DFT-PBE predicts that the (100) surface of NaSn2 (Fmmm) (9.3 Å film) (remark: doubtful: it includes the strain energy of another functional's geometry) has a surface energy of 0.22 J/m².
DFT-r2SCAN gives the (11-20) surface of InGa3P4 (P3m1) (4.0 Å film) an electron affinity of 3.75 eV.